First-principles data

rVV10 predicts that TiPtS2Te2 (P3m1) has a mass density of 6.513 g cm⁻³, an average distance from each atom to its closest neighbor of 2.615 angstrom, a lattice parameter a of 3.737 angstrom, a unit-cell parameter c of 11.85 angstrom and a ⟨d⟩ from the Ti site to its 6 NNs of 2.528 angstrom.
r²SCAN predicts that monoclinic Rb2TiCl2I4 (C2/m) has a mass density of 3.986 g cm⁻³, an average distance from each atom to its closest neighbor of 2.802 angstrom, a lattice parameter a of 12.86 angstrom, a lattice parameter b of 8.033 angstrom, a unit-cell parameter c of 6.498 angstrom and an angle between the a and c axes of the conventional cell of 98.15 °.
r²SCAN predicts that tetragonal ordered PtIn0.2Al0.8 (P4/mmm) has a mass density of 13.16 g cm⁻³, an average distance from each atom to its closest neighbor of 2.645 angstrom, a lattice parameter a of 3.146 angstrom, a unit-cell parameter c of 15.28 angstrom and an average distance from the Pt site to its first coordination shell of 2.781 angstrom.
r²SCAN gives tetragonal ordered Mg0.25Zn0.75O (P-4m2) a mass density of 5.004 g cm⁻³, an average distance from each atom to its closest neighbor of 1.969 angstrom, a lattice parameter a of 3.230 angstrom, a unit-cell parameter c of 9.047 angstrom and a ⟨d⟩ from the O site to its 4 NNs of 1.972 angstrom.
r²SCAN gives Ti4RuPd (P4/mmm) a mass density of 7.126 g cm⁻³, an average distance from each atom to its closest neighbor of 2.690 angstrom, a lattice parameter a of 3.076 angstrom, a unit-cell parameter c of 9.823 angstrom and a ⟨d⟩ from the Pd site to its 12 NNs of 2.844 angstrom.
r²SCAN predicts that tetragonal LaCo5Al2 (I4/mmm) has a mass density of 7.538 g cm⁻³, an average distance from each atom to its closest neighbor of 2.515 angstrom, a lattice parameter a of 4.088 angstrom, a unit-cell parameter c of 12.85 angstrom and an average distance from the Co site to its first coordination shell of 2.722 angstrom.
r²SCAN gives hexagonal Zr3V3SiAs2 (P-62m) a mass density of 6.678 g cm⁻³, an average distance from each atom to its closest neighbor of 2.623 angstrom, a lattice parameter a of 6.944 angstrom, a unit-cell parameter c of 3.599 angstrom and a ⟨d⟩ from the V site to its 12 NNs of 2.870 angstrom.
r2SCAN+D3(BJ) predicts that monoclinic Zr2STe2Se (Cm) has a mass density of 5.440 g cm⁻³, an average distance from each atom to its closest neighbor of 2.692 angstrom, an average bond length from Se to its 3 closest atoms of 2.675 angstrom and an average bond length from Te to its 3 closest atoms of 2.917 angstrom.